Calculated properties

Compound, Space group, Case, Theory, Remark, Minimum distance from P to its nearest neighbors [angstrom], Maximum first-shell P–neighbour separation r_max [angstrom]
V5P4Br4, Cm, -, DFT (PBE), -, 2.265, 2.618
Al₂ZnP₂I₂, #5, -, DFT (PBE), -, 2.310, 2.317
ordered Ga₀.₆Al₀.₄P, #8, -, DFT-LDA, -, 2.339, 2.354
cristobalite-type boron orthophosphate, -, uniaxial [100] strain of -0.5%, r2SCAN meta-GGA, doubtful, 1.527, 1.527